Na replacing B in cubic BAs (charge -2, Na relaxed off the site, like an interstitial beside a vacancy) was studied in HSE (remark: from a small supercell, whose images affect the defect strongly), where its interatomic distance from Na to each of its 3 nearest B among the neighbours of Na and of its original site equals 2.35 Å, its interatomic distance from Na to each of its 3 nearest As among the neighbours of Na and of its original site equals 2.37 Å, its length of the 4th to 6th shortest Na···As contacts among As atoms neighboring Na or its site before relaxation equals 2.69 Å and its distance r(Na–As) to the 7th nearest As (counting atoms neighbouring Na or its site before relaxation) equals 3.50 Å.